| compound | symmetry | functional | remark | piezoelectric matrix element e21 (stress-charge form) [C/m2] | piezoelectric matrix element e22 (stress-charge form) [C/m2] | piezoelectric matrix element e23 (stress-charge form) [C/m2] | piezoelectric matrix element e24 (stress-charge form) [C/m2] | piezoelectric matrix element e25 (stress-charge form) [C/m2] | piezoelectric matrix element e26 (stress-charge form) [C/m2] |
|---|---|---|---|---|---|---|---|---|---|
| Ag2NiGeS4 | P1 | r²SCAN and PBEsol+U | signs depend on the cell's orientation | -0.07 | -0.04 | 0.09 | 0.06 | 0.30 | 0.01 |